Computed values

* MoOI4 adsorbed on the Si-terminated Mo3Si(110) surface: detailed balance with unit sticking on optB88-vdW//rev-vdW-DF2 (remark: the same calculation in rev-vdW-DF2 missed its lab check on binding energies) log10 of the desorption rate constant in s⁻¹ at 200 °C -25.6, log10 of the desorption rate constant in s⁻¹ at 300 °C -17.9, log10 of the desorption rate constant in s⁻¹ at 400 °C -12.5